First-principles data

Q: What does finite-field PBEsol give for those unreacted Ge-H bonds that were held in place (9 per cell) around the step SiH4(g) → SiH3* + H* (at two bonded surface atoms (bare Ge and bare Ge)) on Ge(110) with adsorbed H covering the rest of the surface (lateral cell size 1.4 nm²) (remark: not checked against measurements; the product may have lower forms; each bond is taken as a local mode)?
A: The total IR intensity of their stretching modes after the reaction step (electric field normal to the surface) is 115 km/mol.